First-principles data

With Meep, on r²SCAN with the gap of HSE06, we obtain for rhombohedral LiO<sub>3</sub>V (#161) (gap: HSE06, wavelength: 248, period: 100, width: 30, height: 150) a wire-grid extinction ratio at 248 nm of 45.1 dB and a wire-grid transmittance at 248 nm of 34 %.